transition-state theory on r2SCAN+rVV10 run on Ru(0001) precovered with one monolayer of H in threefold fcc hollows, reaction Hf(NEtMe)4 → C12H31HfN4* + H* (by C-H scission; Hf(NEtMe)4 = tetrakis(ethylmethylamido)hafnium), 1.01 nm² periodic slab, gas held at 10 Pa (remark: this method missed its lab check on sticking probabilities; another reaction may be faster; crowded by its periodic images) finished: activation energy of the reaction from the adsorbed state, from the local Arrhenius slope at 250 °C = 0.99 eV, log10 of the attempt frequency for reaction from the adsorbed state in s⁻¹ at 250 °C = 12.4, decadic logarithm of the rate coefficient in s⁻¹ for reaction out of the adsorbed state at 250 °C = 2.8, log10 of the backward rate constant (s⁻¹) at 250 °C = 7.5, log10 of the reactive sticking coefficient at 250 °C = -5.3
transition-state theory on rev-vdW-DF2//r2SCAN+rVV10 run on clean (100) surface of TiN, reaction [C2H5S]* + Ru(EtCp)2 → EtCp* + [C2H5S]Ru(EtCp) (Ru(EtCp)2 = bis(ethylcyclopentadienyl)ruthenium) at a full inhibitor layer of diethyl disulfide (bound by Et2S2 → 2 C2H5S*; 2.8 per nm²), less one molecule per cell,, 1.78 nm² periodic slab, gas held at 10 Pa (remark: not checked against measurements; from a constrained structure, not a true saddle; the constraint may raise the top; with estimated vibrations) finished: log10(r_net / s⁻¹) per site at 150 °C, competing reactions neglected = -24.2, log10(r_net / s⁻¹) per site at 250 °C, competing reactions neglected = -19.7, log10(r_net / s⁻¹) per site at 350 °C, competing reactions neglected = -16.7
transition-state theory on r2SCAN+rVV10 run on bare (110) face of tungsten, reaction MoO2Br2 → MoO2Br2* (between the inhibitors) at a full inhibitor layer of butanethiol (bound by BuSH → C4H9S* + ½ H2; 6.1 per nm²), less one molecule per cell,, 1.48 nm² periodic slab, gas held at 10 Pa (remark: not checked against measurements; from a constrained structure, not a true saddle; other bonds change too; the adsorbed precursor is ionized, so this holds only at about one per cell; the inhibitors move aside, over an unknown barrier; the reference layer relaxed to a lower form; the top may be a constrained point on the way into the layer; with estimated vibrations) finished: log10(r_net / s⁻¹) per site at 250 °C, competing reactions neglected = 2.7, log10(r_net / s⁻¹) per site at 400 °C, competing reactions neglected = 1.8, log10(r_net / s⁻¹) per site at 550 °C, competing reactions neglected = 1.3
r2SCAN+rVV10 run on bare cubic TaN(100), distorted, reaction [C2H3O2]* + Ta(NMe2)5 → NMe2* + [C2H3O2]Ta(NMe2)4* (Ta(NMe2)5 = pentakis(dimethylamido)tantalum) at a full inhibitor layer of acetic acid (bound by AcOH → C2H3O2* + ½ H2; 5.2 per nm²), in-plane cell area 1.54 nm² (remark: not checked against measurements; a structure isn't fully relaxed; from a constrained structure, not a true saddle; its electronic state is in doubt; the ideal slab's distortion is peculiar to this cell) finished: reaction barrier from the adsorbed state = 4.03 eV
HSE06-D3(BJ)//r2SCAN+rVV10 run on aminated m-HfO2(001) (3.8 μ-NH2 and 3.8 μ-OH per nm²), HfCl4 adsorbed on a full inhibitor layer of aniline (bound by aniline + NH2* → C6H6N* + NH3; 3.8 per nm²), less one molecule per cell,, in-plane cell area 1.06 nm² (remark: not checked against measurements; the slab has a lower form) finished: E_ads of the molecule (negative = bound) = -2.24 eV
transition-state theory on optB88-vdW//r2SCAN+rVV10 run on bare (111) face of copper, bis(ethylcyclopentadienyl)ruthenium adsorbed on a full inhibitor layer of p-toluidine (bound by toluidine → C7H8N* + ½ H2; 4.0 per nm²), less one molecule per cell,, 1.48 nm² periodic slab, gas held at 10 Pa (remark: not checked against measurements; with estimated vibrations) finished: log₁₀ of the equilibrium fractional surface coverage of the undissociated molecule at 250 °C, reactions excluded = -5.4
r2SCAN+rVV10 run on bare (110) face of molybdenum, reaction HfCp2Me2 → HfC6H8* + C5H5* + CH3* (in which further bonds part too; HfCp2Me2 = bis(cyclopentadienyl)dimethylhafnium), in-plane cell area 1.12 nm² (remark: not checked against measurements; other bonds change too) finished: reaction energy before product desorption, relative to the separated reactants, with the surface annealed = -3.78 eV
r2SCAN+rVV10 run on H-terminated Si0.5Ge0.5(100)-(2×1) (one H per dimer atom), reaction MoO2Cl2 → MoO2Cl* + Cl* (opening one of the surface's Si-Ge bonds), in-plane cell area 1.22 nm² (remark: not checked against measurements; one random arrangement of the alloy) finished: adsorbed-product state energy with respect to the isolated reactants = -0.15 eV
HSE06-D3(BJ)//r2SCAN+rVV10 run on amorphous SiO2 with 4.1×10¹⁴ OH/cm², reaction O-H* + Mn(EtCp)2 → O-Mn(EtCp)* + EtCpH (Mn(EtCp)2 = bis(ethylcyclopentadienyl)manganese), in-plane cell area 1.45 nm² (remark: r2SCAN+rVV10 missed its lab check on barriers; includes a change of spin, on which the methods differ by about 1 eV; one patch of a glass that a learned potential made; the slab has a lower form) finished: reaction barrier from the adsorbed state = 0.21 eV
HSE06-D3(BJ)//r2SCAN+rVV10 run on wurtzite-phase ZnO(0001) hydroxylated to a coverage of 5.6 bridge-bonded OH per nm², reaction [C4H9S]* + Ru(EtCp)2 → EtCp* + [C4H9S]Ru(EtCp) (Ru(EtCp)2 = bis(ethylcyclopentadienyl)ruthenium) at a full inhibitor layer of butanethiol (bound by BuSH + OH* → C4H9S* + H2O; 5.5 per nm²), in-plane cell area 1.44 nm² (remark: not checked against measurements; from a constrained structure, not a true saddle; the polar slab has an unscreened field) finished: TS energy relative to separated reactants = 8.30 eV, reaction barrier from the adsorbed state = 8.79 eV
r2SCAN+rVV10 run on Ge(100)-(2×1), with one H on each dimer atom, SiCl4 adsorbed, 1.28 nm² cell (remark: not checked against measurements) finished: E_ads of the molecule (negative = bound) = -0.33 eV
r2SCAN+rVV10 run on non-crystalline Si3N4 with 4.3 surface NH2 and 4.3 surface NH per square nanometer, reaction N-H* + Ru(tmm)(CO)3 → N-Ru(CO)3(tmm·H)* (Ru(tmm)(CO)3 = tricarbonyl(trimethylenemethane)ruthenium) at a full inhibitor layer of 1,2-ethanedithiol (bound by ethanedithiol + NH2* → C2H5S2* + NH3; 3.4 per nm²), in-plane cell area 1.16 nm² (remark: not checked against measurements; its edge-sharing tetrahedra may be unusually reactive; one patch of a glass that a learned potential made; the reference layer relaxed to a lower form; the slab has a lower form) finished: adsorbed-product state energy with respect to the isolated reactants = 1.35 eV
rev-vdW-DF2//r2SCAN+rVV10 run on wurtzite CoO(0001) with 5.7 bridging OH per nm² (a model of native cobalt oxide), reaction Ru(tmm)(CO)3 → C7H5O3Ru* + H* (by C-H scission, and then H2O leaves to the gas; Ru(tmm)(CO)3 = tricarbonyl(trimethylenemethane)ruthenium) at a full inhibitor layer of (dimethylamino)trimethylsilane (bound by SiMe3(NMe2) + H* → SiC3H9* + C2H7N; 2.8 per nm²), in-plane cell area 1.40 nm² (remark: not checked against measurements; an unconfirmed saddle; this method nearly closes the oxide's gap) finished: TS energy relative to separated reactants = 2.69 eV, reaction barrier from the adsorbed state = 3.02 eV, transition-state energy difference between the inhibited and uninhibited surfaces (inhibited − uninhibited, each at its best site) = 2.36 eV
transition-state theory on rev-vdW-DF2//r2SCAN+rVV10 run on bare (0001) face of cobalt, reaction HfCl4 → HfCl3* + Cl* at a full inhibitor layer of butylphosphonic acid (bound by BuPO3H2 → PC4H10O3* + ½ H2; 5.4 per nm²), less one molecule per cell,, 1.47 nm² periodic slab, gas held at 10 Pa (remark: not checked against measurements; from a constrained structure, not a true saddle; the inhibitors move aside, over an unknown barrier; the top may be a constrained point on the way into the layer; with estimated vibrations) finished: activation energy of the reaction from the adsorbed state, from the local Arrhenius slope at 250 °C = 0.46 eV, decadic logarithm of the rate coefficient in s⁻¹ for reaction out of the adsorbed state at 250 °C = 8.0, log10 of the backward rate constant (s⁻¹) at 250 °C = 6.9, log10 of the forward rate per site in s⁻¹ at 250 °C, ignoring the reverse reaction = -0.7
transition-state theory on optB88-vdW//r2SCAN+rVV10 run on amorphous-like RuO2 layer on Ru(0001) with 3.8 surface OH per nm² (modelling Ru's native oxide), reaction HfCl4 → HfCl3* + Cl* at a full inhibitor layer of 3-hexyne (bound by hexyne → C6H10*; 0.6 per nm²), 1.57 nm² periodic slab, gas held at 10 Pa (remark: not checked against measurements; its electronic state is in doubt; one patch of a glass that a learned potential made; with estimated vibrations) finished: activation energy of the reaction from the adsorbed state, from the local Arrhenius slope at 250 °C = 0.35 eV, decadic logarithm of the rate coefficient in s⁻¹ for reaction out of the adsorbed state at 250 °C = 9.8, log10 of the backward rate constant (s⁻¹) at 250 °C = 12.6, log10 of the forward rate per site in s⁻¹ at 250 °C, ignoring the reverse reaction = 4.1